{"compound": "Al₃V₃N₈", "space_group": "No. 6", "method": "SevenNet-l3i5 (machine-learned potential)", "formation enthalpy [eV per atom]": -0.9}
{"compound": "ScPb₂BiO₆", "space_group": "No. 225", "method": "DFT-PBE", "formation enthalpy [eV per atom]": -1.6}
{"compound": "CdSnO₂", "space_group": "No. 129", "method": "DFT (LDA)", "formation enthalpy [eV per atom]": -1.1}
{"compound": "Ca2PbSnF8", "space_group": "P4mm", "method": "r²SCAN+rVV10", "remark": "doubtful: it includes the strain energy of another functional's geometry", "formation enthalpy [eV per atom]": -3.3}